* YBiOSe2 in P4/nmm: r²SCAN+D4 magnetization M 0.00 μB/atom
* TaWRe2 in Fm-3m: r²SCAN formation energy -0.22 eV/atom
* 2H-barium nickel trioxide in P6_3/mmc, ion: Cu, by: interstitial, directions: 1: a search for hops corrected in HSE06 (with a learned potential, which alone relaxed some or all structures) lowest barrier to long-range interstitial Cu migration with the HSE06 hybrid functional 0.957 eV
* SrLa8MgSi6O26 in P3: r²SCAN magnetization M 0.00 μB/atom